At the LAK level, orthorhombic AlBAs₂ [I2₁2₁2₁] shows a conduction-band effective mass of 0.38 mₑ.
At the DFT-r2SCAN level, rhombohedral rubidium hexafluoroarsenate(V) [R-3] shows a conduction-band effective mass of 0.86 mₑ.
According to DFT-PBEsol, Al3InN4 [I4/mmm] (+2.4% uniaxial strain along [001], other dimensions held) (remark: doubtful: differences from other cells or methods may come from unequal k-meshes, smearings or other settings) has a conduction-band effective mass of 0.33 mₑ.
According to MS2, CsCl-type thallium monobromide [Pm-3m] (at the lattice parameters of TlI) has a conduction-band effective mass of 0.26 mₑ. When unstrained TlBr (cubic, Pm-3m) is measured, the electron mass is 0.5 m_e (polaron).
At the WC level, spinel magnesium thioaluminate shows a conduction-band effective mass of 0.39 mₑ.
According to DFT-PBEsol, monoclinic In₃AlP₂As₂ [Cm] (+2% biaxial strain parallel to (001), zero out-of-plane strain) has a conduction-band effective mass of 0.03 mₑ.
According to PBE+D3(BJ), trigonal Cd₂ZnCl₆ [P-3m1] ([11-20] axis strained by +4.5%, remaining dimensions unchanged) has a conduction-band effective mass of 0.39 mₑ.
According to AM05, cubic Ca₂TiSnO₆ [Fm-3m] (at the lattice parameters of Sr₂TiSnO₆) (remark: doubtful) has a conduction-band effective mass of 0.46 mₑ.
At the DFT (LDA) level, monoclinic PbZnS₂ [Cm] (remark: doubtful) shows a conduction-band effective mass of 0.19 mₑ.
At the DFT-PBEsol level, rutile nickelous fluoride [P4₂/mnm] (ε_biax = -0.8% in the (001) plane) shows a conduction-band effective mass of 2.13 mₑ.
According to DFT-PBE, monoclinic zinc metavanadate [C2] (ε_biax = +1.6% in the (001) plane) (remark: doubtful: this method may have relaxed the cell to another structure than the given one) has a conduction-band effective mass of 4.48 mₑ.
According to TPSS, tetragonal Sr₂BiNbO₆ [I4/m] has a conduction-band effective mass of 0.59 mₑ.